DFT results

Q: What does HSE03 give for Sr5CaSnGeO2 in Amm2?
A: The calculated energy gap is 0.0 eV.

Q: What does PBEsol give for Sr2NbZrO6 in P4/mmm?
A: The volume per atom is 13 Å³/atom.